Computed values

According to EAM (force field), FePt3 (I4/mmm) (-1.5% (001) biaxial strain) has an energy difference ΔE with respect to the unstrained lattice of 4.794 meV/atom and a mean in-plane stress (negative in compression) of -3.728 GPa.

According to EAM (force field), TaNi3 (Pmmn) (uniaxial [100] strain of +2%, laterally clamped) has an energy difference ΔE with respect to the unstrained lattice of 4.776 meV/atom and a stress along the uniaxial loading direction (positive for tension) of 6.384 GPa.